With LAK on r²SCAN geometries, we obtain for an H on metal at an O vacancy holding one H (charge +1) in amorphous In-Ga-Zn oxide (In:Ga:Zn = 4:1:1) (remark: such values missed their lab check, which had only other elements; a learned potential made the glass; some sites include a lasting rearrangement of the glass) a size of the quadrupole coupling C_Q of ²H (mean over 21 sites) of 0.044 MHz, a size of the quadrupole coupling C_Q of ²H (lowest of 21 sites) of 0.016 MHz, a size of the quadrupole coupling C_Q of ²H (highest of 21 sites) of 0.080 MHz, a scatter (1σ) of the size of the quadrupole coupling C_Q of ²H (over 21 sites) of 0.018 MHz, a size of the quadrupole coupling C_Q of ²H (mean over the 11 sites where it's bonded to 2 In) of 0.044 MHz and a size of the quadrupole coupling C_Q of ²H (mean over the 3 sites where it's bonded to 1 In and 1 Ga) of 0.062 MHz.